First-principles data

With GGA-PBEsol, we obtain for LaSi₅ (Immm) a cell volume per atom of 18.0 Å³ per atom.